Zr2Ti2Co2In5 (P2/m)
functional: DFT-r2SCAN
log moment slope with log volume: 3.37
hydrostatic bulk modulus: 99.5 GPa

CrFeGa2Rh4 (P4/mmm)
functional: DFT-r2SCAN
log moment slope with log volume: 0.26
hydrostatic bulk modulus: 215 GPa

Hf4ZrFe5 (P4/mmm)
functional: DFT-r2SCAN
log moment slope with log volume: 5.87
hydrostatic bulk modulus: 145 GPa

FeGe4Y2 (Amm2)
functional: DFT-r2SCAN
log moment slope with log volume: 1.24
hydrostatic bulk modulus: 81.3 GPa

CoGaZr (P-62m)
functional: DFT-r2SCAN
log moment slope with log volume: 2.99
hydrostatic bulk modulus: 143 GPa

As4Co3La2Ru (P-4m2)
functional: DFT-r2SCAN
log moment slope with log volume: 6.09
hydrostatic bulk modulus: 133 GPa

AsCaO6Pd (P312)
functional: DFT-r2SCAN
log moment slope with log volume: 0.05
hydrostatic bulk modulus: 108 GPa

Al4Cr3 (I4/mmm)
functional: DFT-r2SCAN
log moment slope with log volume: 2.08
hydrostatic bulk modulus: 110 GPa

Hf2MgZn6 (P6/mmm)
functional: DFT-r2SCAN
log moment slope with log volume: 2.25
hydrostatic bulk modulus: 101 GPa

Sc5Hf3 (Pmm2)
functional: DFT-r2SCAN
log moment slope with log volume: 0.36
hydrostatic bulk modulus: 72.8 GPa

As4BaFe8 (I4/m)
functional: DFT-r2SCAN
log moment slope with log volume: 0.57
hydrostatic bulk modulus: 88.0 GPa

CoPd4Ti5 (Pmm2)
functional: DFT-r2SCAN
log moment slope with log volume: 1.28
hydrostatic bulk modulus: 154 GPa

Ba3Sr3AuZn2 (Imm2)
functional: DFT-r2SCAN
log moment slope with log volume: 0.72
hydrostatic bulk modulus: 18.0 GPa

CoMnTaTi (P4mm)
functional: DFT-r2SCAN
log moment slope with log volume: 1.68
hydrostatic bulk modulus: 203 GPa

CFe2PY (Cmcm)
functional: DFT-r2SCAN
log moment slope with log volume: 1.67
hydrostatic bulk modulus: 135 GPa

Fe5Pt (Cmmm)
functional: DFT-r2SCAN
log moment slope with log volume: 0.39
hydrostatic bulk modulus: 197 GPa

MnNb8 (I4/mmm)
functional: DFT-r2SCAN
log moment slope with log volume: 2.12
hydrostatic bulk modulus: 152 GPa

MnRuAs2 (Pmn21)
functional: DFT-r2SCAN
log moment slope with log volume: 0.99
hydrostatic bulk modulus: 116 GPa

Mg2Sc3Y (P4/mmm)
functional: DFT-r2SCAN
log moment slope with log volume: 0.02
hydrostatic bulk modulus: 48.5 GPa

As2Cr (C2/m)
functional: DFT-r2SCAN
log moment slope with log volume: 2.75
hydrostatic bulk modulus: 56.6 GPa

CaCuIr (Imma)
functional: DFT-r2SCAN
log moment slope with log volume: 3.42
hydrostatic bulk modulus: 119 GPa

B6Ni3Tm2 (Cmmm)
functional: DFT-r2SCAN
remark: 4f moments left out
log moment slope with log volume: 6.82
hydrostatic bulk modulus: 202 GPa

VCo6Al5 (Cmmm)
functional: DFT-r2SCAN
log moment slope with log volume: 2.40
hydrostatic bulk modulus: 183 GPa

Cr2O8TaZr (Cmmm)
functional: r²SCAN+U
log moment slope with log volume: 0.68
hydrostatic bulk modulus: 225 GPa